Computed values

## a-InGaZnO₄ (low density, 5.53 g/cc), O atom (bonded to 1 In, 1 Ga and 2 Zn; to 2 In, 1 Ga and 1 Zn without the defect; 3.43 Å from the defect) at an O vacancy (charge +2; the missing O was bonded to 1 In, 1 Ga and 1 Zn; nearest metals Ga at 2.0 Å, Zn at 2.1 Å, In at 2.3 Å, Ga at 2.6 Å and Ga at 3.3 Å)
HSE06 on r2SCAN geometries results
remark: such values missed their lab check; a learned potential made the glass; includes a lasting rearrangement of the glass; the sign means little, as η is near 1
quadrupole coupling C_Q of ¹⁷O: 2.74 MHz